Calculated properties

formula  case  functional  remark  charge transition level (CTL) 0/-1 with the β-Ga₂O₃ VBM set to zero [eV]  transition level below conduction band of β-Ga2O3 (0/-1) [eV]  defect level (0/-1) above E_V of a-Al₂O₃ [eV]  separation between the amorphous Al₂O₃ conduction-band edge and the 0/-1 trap level, E_C − E_t [eV]
interstitial H near the interface of amorphous Al2O3 on β-Ga2O3(-201)  1.2 Å into the amorphous Al2O3 from interface 2, bonded to 1 O at charge +1, bonded to 1 Ga at charge -1  hybrid DFT (HSE06)  one site in one model; a metastable level; this method missed its lab check  2.21  1.98  1.50  3.94